TiSi in Cmcm | HISS | density of states within about 0.4 eV of the Fermi level 0.312 states/eV per atom
triclinic AuAsS4 in P-1, no. 2, Ge-on-As substitution, Ge doping level: 16.7% | DD-RSH-CAM (remark: doubtful) | net spin moment of the cell 1 μB | largest spin moment on one atom 0.334 μB
monoclinic Al8HfSc3 in Cm, no. 8, neutral Hf-on-Al antisite (site 2 of 4), relative to the pure elements, supercell of 36 atoms | DFT (PBEsol) | formation energy 1.72 eV
Zr5Ru in C2/m, (100) surface, 5.1 Å film | optB88-vdW | density of states within about 0.2 eV of the Fermi level 1.387 states/eV per atom
orthorhombic Sc3Se2S(001) surface in Immm, no. 71, 22.8 Å thick | r2SCAN+SOC | density of states within about 0.2 eV of the Fermi level 0.493 states/eV per atom
trigonal Ca7Ba2(10-11) surface in P-31m, no. 162, 10.1 Å thick | optB88-vdW | density of states within about 0.2 eV of the Fermi level 1.213 states/eV per atom
Pu2SOF2 in P-4m2 | r2SCAN meta-GGA (remark: doubtful) | computed band gap 0.00 eV
CoNiCuAl3 in P4mm, (110) surface, 8.1 Å film | r2SCAN meta-GGA | density of states within about 0.2 eV of the Fermi level 0.362 states/eV per atom | spin polarisation near the Fermi level -6.09 % | largest spin moment on one atom 1.083 μB